{"compound": "cubic titanium manganese rhodium germanide (TiMnRhGe)", "space_group": "F-43m", "system": "on the lattice of TiMnRhSn", "method": "DFT (LDA)", "remark": "doubtful", "lowest optical phonon frequency at Γ (imaginary shown as negative) [1/cm]": 168.5}
{"compound": "rhombohedral ordered In0.6Al0.4As0.4Sb0.6", "space_group": "R3m", "method": "DFT (r2SCAN)", "lowest optical phonon frequency at Γ (imaginary shown as negative) [1/cm]": 28.25}
{"compound": "HfMoGe", "space_group": "Pnma", "system": "-1% biaxial strain in the (010) plane", "method": "DFT (PBEsol)", "lowest optical phonon frequency at Γ (imaginary shown as negative) [1/cm]": 86.11}
{"compound": "ZrNbV4", "space_group": "F-43m", "system": "-0.5% uniaxial strain along [111]", "method": "PET-OMAD-S (machine-learned potential)", "lowest optical phonon frequency at Γ (imaginary shown as negative) [1/cm]": 133.7}
{"compound": "SrTiSb", "space_group": "I4/mmm", "method": "DFT (PBEsol)", "lowest optical phonon frequency at Γ (imaginary shown as negative) [1/cm]": 80.91}
{"compound": "tetragonal manganese silver gold sulfide (MnAg2AuS4)", "space_group": "I-42m", "method": "DFT (PBEsol)", "lowest optical phonon frequency at Γ (imaginary shown as negative) [1/cm]": -45.79}
{"compound": "rhombohedral barium lutetium bismuth oxide (Ba2LuBiO6)", "space_group": "R-3", "method": "DFT (r2SCAN)", "lowest optical phonon frequency at Γ (imaginary shown as negative) [1/cm]": 19.16, "average ε∞": 4.599, "polarization-averaged long-wavelength refractive index": 2.144, "signed birefringence (nε − nω)": -0.011}
{"compound": "MgHgS2", "space_group": "P-4m2", "method": "PET-OMat-S (machine-learned potential)", "lowest optical phonon frequency at Γ (imaginary shown as negative) [1/cm]": 54.36}
{"compound": "orthorhombic yttrium gallium aluminum nitride (YGaAl2N4)", "space_group": "Pmm2", "system": "+1.2% uniaxial strain along [010]", "method": "r2SCAN+D3(BJ)-ATM", "lowest optical phonon frequency at Γ (imaginary shown as negative) [1/cm]": 134.3, "average ε∞": 5.407, "polarization-averaged long-wavelength refractive index": 2.325}
{"compound": "Li2SOH2", "space_group": "Pmn21", "method": "hybrid DFT (HSE06)", "lowest optical phonon frequency at Γ (imaginary shown as negative) [1/cm]": 114.1}
{"compound": "tetragonal Cd2SiTe4", "space_group": "I-42m", "method": "GAM", "lowest optical phonon frequency at Γ (imaginary shown as negative) [1/cm]": 39.78, "average ε∞": 7.930, "polarization-averaged long-wavelength refractive index": 2.816, "signed birefringence (nε − nω)": 0.031}
{"compound": "rhombohedral Ta4Mo intermetallic", "space_group": "R-3m", "system": "+0.75% uniaxial strain along [11-20]", "method": "EAM (force field)", "lowest optical phonon frequency at Γ (imaginary shown as negative) [1/cm]": 112.1}
{"compound": "monoclinic Sr2P2O7", "space_group": "C2/m", "method": "r2SCAN+D3(BJ)", "lowest optical phonon frequency at Γ (imaginary shown as negative) [1/cm]": 39.92, "average ε∞": 2.577, "polarization-averaged long-wavelength refractive index": 1.605}
{"compound": "orthorhombic Ga3B2As4Sb", "space_group": "Imm2", "method": "DFT (r2SCAN)", "lowest optical phonon frequency at Γ (imaginary shown as negative) [1/cm]": 50.36}
{"compound": "tetragonal Ta8Pd intermetallic", "space_group": "I4/mmm", "method": "DFT (PBEsol)", "lowest optical phonon frequency at Γ (imaginary shown as negative) [1/cm]": 90.85}
{"compound": "trigonal ordered BeCd0.5Zn0.5Te2", "space_group": "P3m1", "method": "DFT (r2SCAN)", "lowest optical phonon frequency at Γ (imaginary shown as negative) [1/cm]": 29.38}
{"compound": "CsLi2RhCl6", "space_group": "R-3", "method": "MACE-MPA-0 (machine-learned potential)", "lowest optical phonon frequency at Γ (imaginary shown as negative) [1/cm]": 42.15}
{"compound": "Heusler TiCo2Al", "system": "+2.4% biaxial strain in the (001) plane", "method": "EAM (force field)", "lowest optical phonon frequency at Γ (imaginary shown as negative) [1/cm]": 167.0}
{"compound": "ZrCuIn2", "space_group": "P4/mmm", "method": "DFT (r2SCAN)", "lowest optical phonon frequency at Γ (imaginary shown as negative) [1/cm]": 77.90}
{"compound": "rhombohedral sodium silver antimonide (Na3Ag3Sb2)", "space_group": "R-3m", "system": "+2% uniaxial strain along [0001]", "method": "MACE-MPA-0 (machine-learned potential)", "lowest optical phonon frequency at Γ (imaginary shown as negative) [1/cm]": 43.52}
{"compound": "tetragonal CaYSn2 intermetallic", "space_group": "P4/mmm", "method": "DFT (PBEsol)", "lowest optical phonon frequency at Γ (imaginary shown as negative) [1/cm]": 83.81}
{"compound": "hexagonal YHBrI", "space_group": "P63mc", "method": "DFT (LDA)", "lowest optical phonon frequency at Γ (imaginary shown as negative) [1/cm]": 23.27}
{"compound": "tetragonal magnesium scandium indium nitride (MgSc2InN)", "space_group": "P4/mmm", "method": "DFT (r2SCAN)", "lowest optical phonon frequency at Γ (imaginary shown as negative) [1/cm]": 151.5}
{"compound": "tetragonal Ga3PAs2", "space_group": "I-4m2", "system": "+2.4% biaxial strain in the (001) plane", "method": "DFT (r2SCAN)", "lowest optical phonon frequency at Γ (imaginary shown as negative) [1/cm]": 85.90, "average lattice thermal conductivity at 300 K [W m-1 K-1]": 32.41, "phonon thermal conductivity perpendicular to the c-axis at 300 K [W m-1 K-1]": 36.19, "κl,avg (300 K, no isotope scattering) [W m-1 K-1]": 33.16}